DFT results

hydrogenated a-SiCN containing 39 atom % H (Si36N22C28H54 supercell), reaction Si-N + HF → Si-F + H-N of one molecule with one Si-N bond, at one 1.77 Å bond picked for a low transition state, with the attacked Si bonded to 1 H and 3 N, and the leaving N to 1 H and 2 Si at angles of 114° and 126° to the bond | transition-state theory on r2SCAN+rVV10 (remark: not checked against measurements; the glass is a bond-switching model; the highest of 2 saddles; no tunnelling or back reaction) | log10 of the prefactor in s⁻¹ (including the zero-point term, 25 °C): 11.6 | log10 of the rate constant in s⁻¹ (once the molecule is beside the bond, 400 °C): 9.0 | log10 of the rate per bond in s⁻¹ (in equilibrium with the gas at 1 bar, 400 °C): 7.4 | log10 of the prefactor in s⁻¹ (including the zero-point term, 400 °C): 12.1 | log10 of the rate constant in s⁻¹ (once the molecule is beside the bond, 900 °C): 10.5 | log10 of the rate per bond in s⁻¹ (in equilibrium with the gas at 1 bar, 900 °C): 6.6
organosilicate glass (SiCOH) with two methyl groups to three Si (modelled as Si27C18O45H54), reaction Si-O + HCl → Si-Cl + H-O of one molecule with one Si-O bond, at one 1.62 Å bond picked as typical, with the attacked Si bonded to 4 O, and the leaving O to 2 Si at an angle of 145° to the bond | transition-state theory on r2SCAN+rVV10 (remark: not checked against measurements; the glass is a bond-switching model; rough, as the saddle's unstable mode wasn't resolved; no tunnelling or back reaction) | log10 of the prefactor in s⁻¹ (including the zero-point term, 25 °C): 10.5 | log10 of the rate constant in s⁻¹ (once the molecule is beside the bond, 400 °C): -1.3 | log10 of the rate per bond in s⁻¹ (in equilibrium with the gas at 1 bar, 400 °C): -5.3 | log10 of the prefactor in s⁻¹ (including the zero-point term, 400 °C): 11.0 | log10 of the rate constant in s⁻¹ (once the molecule is beside the bond, 900 °C): 4.1 | log10 of the rate per bond in s⁻¹ (in equilibrium with the gas at 1 bar, 900 °C): -0.8